DFT results

formula; space group; theory; remark; directionally averaged hole effective mass (harmonic mean) [m_e]
C16H4F6P2O2; P-1; HSE06+D3(BJ); doubtful; 2.577